Q: What does r2SCAN give for Sc3Zr2P4 [R-3m, No. 166]?
A: The density is 4.17 g/cm³, the energy above competing phases is 118 meV/atom, the cohesive energy is 5.52 eV/atom and the states at Fermi level is 0.42 per eV per atom.

Task: estimate the r2SCAN result for ScVO4 [P2/c, No. 13].
Answer: density 4.34 g/cm³ and cohesive energy 6.43 eV/atom
In experiments on ScVO4 (I41/amd), the density is 3600 kg/m³, or 3.6 g/cm³.

Q: What does r2SCAN give for KAlP2S6 [Fdd2, No. 43]?
A: The density is 2.04 g/cm³, the energy above competing phases is -10 meV/atom and the cohesive energy is 3.69 eV/atom.

Q: What does r2SCAN+rVV10 give for TaNbSe [P4/nmm, No. 129]?
A: The density is 10.38 g/cm³, the energy above competing phases is -13 meV/atom, the cohesive energy is 6.56 eV/atom and the states at Fermi level is 0.57 per eV per atom.

Q: What does PBE give for BaBi2F8 [R-3m, No. 166]?
A: The density is 7.00 g/cm³, the energy above competing phases is 91 meV/atom and the cohesive energy is 4.22 eV/atom.

Task: estimate the r2SCAN result for LiScHfS3 [P3m1, No. 156].
Answer: density 5.16 g/cm³, energy above competing phases 75 meV/atom, cohesive energy 5.31 eV/atom and states at Fermi level 0.43 per eV per atom

Q: What does r2SCAN+rVV10 give for CoO2 [Pnma, No. 62]?
A: The density is 5.62 g/cm³, the energy above competing phases is 27 meV/atom, the cohesive energy is 4.72 eV/atom and the states at Fermi level is 0.08 per eV per atom.

Q: What does r2SCAN+rVV10 give for Tl3TaSe4 [I-43m, No. 217]?
A: The density is 7.55 g/cm³ and the cohesive energy is 3.95 eV/atom.

Task: estimate the vdW-DF-cx result for Ag2WSe4 [I-42m, No. 121].
Answer: density 6.56 g/cm³ and energy above competing phases 135 meV/atom

Q: What does PBE give for Li5MnO3 [P21/m, No. 11]?
A: The density is 2.73 g/cm³, the energy above competing phases is 90 meV/atom and the cohesive energy is 3.99 eV/atom.

Task: estimate the PBE result for Pb3O2(TeO3) [Cmc21, No. 36].
Answer: density 7.53 g/cm³, energy above competing phases 19 meV/atom and cohesive energy 4.07 eV/atom
When Pb3O2(TeO3) (cubic) is measured, the density is 6.48 g/cm³ (powder).

Q: What does r2SCAN give for Cs2AuSn [P-4, No. 81] (no spin)?
A: The density is 5.30 g/cm³ and the cohesive energy is 2.35 eV/atom.